DFT results

| Compound | Symmetry | Theory | Result |
|---|---|---|---|
| SnGa2Pd7 | #139 | r²SCAN | modulus of rigidity 46.0 GPa; Young's modulus 125 GPa; Poisson's ratio ν 0.36; density 10.3 g/cm^3; B 154 GPa; universal anisotropy index A^U 0.23 |
| MoPaNa2O6 | #12 | r²SCAN shifted to the HSE06 gap | calculated absorption edge offset above Eg 0.07 eV; photon energy hν at the 10 per micron onset of direct absorption 2.67 eV; direct absorption coefficient at 589 nm 3.5 per μm; limiting efficiency of a 0.5-micrometre-thick solar cell based on the direct absorption spectrum 24.9 % |
| Al2SbO6 | P42/mnm | r²SCAN | elastic constant C11 300 GPa; elastic constant C12 204 GPa; elastic constant C13 125 GPa; elastic constant C33 485 GPa; elastic constant C44 109 GPa; elastic constant C66 192 GPa |
| GaEuRb2Si4O12 | #15 | HSE | calculated direct gap Eg^dir 3.65 eV |
| Mg2YSr | #123 | r²SCAN | minimum Y–Mg interatomic distance 3.31 angstrom; minimum Sr–Mg interatomic distance 3.63 angstrom |
| CsBiSiS4 | P21/c | r²SCAN+rVV10 | elastic constant C44 12.2 GPa; elastic constant C55 19.1 GPa; elastic constant C66 10.2 GPa; elastic constant C15 0.6 GPa; elastic constant C25 -2.1 GPa; elastic constant C35 -12.3 GPa |
| GeSi7O16 | P3121 | r²SCAN | bulk/shear modulus ratio 0.99; longitudinal sound velocity 5.76 km s⁻¹; S-wave velocity VS 3.79 km s⁻¹; vm 4.15 km s⁻¹; Debye temperature 529 K; minimum lattice thermal conductivity κ_min 1.4 W/(m K) |
| PtLa5Se4 | #139 | r²SCAN+rVV10 | n(La 5d) per atom summed over filled states 2.1; La 5d-band center vs. EF (occupied states) -3.08 eV; n(La 4f) per atom summed over filled states 0.2; La 4f-band center vs. EF (occupied states) -2.52 eV; n(Pt 5d) per atom summed over filled states 8.9; Pt 5d-band center vs. EF (occupied states) -3.49 eV |
| Ru2NbTa6 | #12 | r²SCAN | intraband plasma frequency 4.95 eV; root mean square (RMS) electron velocity on the Fermi surface 5.16 ×10⁵ m/s; ρλ 11.5 ×10⁻¹⁶ Ω m²; minimum plasma energy ħω_p 4.61 eV; largest intraband plasma frequency 5.49 eV; ρλ along the most favorable axis 9.14 ×10⁻¹⁶ Ω m² |
| MgY2La8 | #12 | r²SCAN | minimum La–Y interatomic distance 3.41 angstrom; minimum La–Mg interatomic distance 3.46 angstrom; NN La–La separation 3.47 angstrom |
| Rh4TiLa2Sb3 | #115 | r²SCAN | average volume per atom 21.1 Å³ per atom |
| CuCs2F4 | #64 | r²SCAN+U | magnitude of e²qQ/h at the Cu site 95.0 MHz; position of the highest-frequency peak in the copper NQR spectrum 47.5 MHz |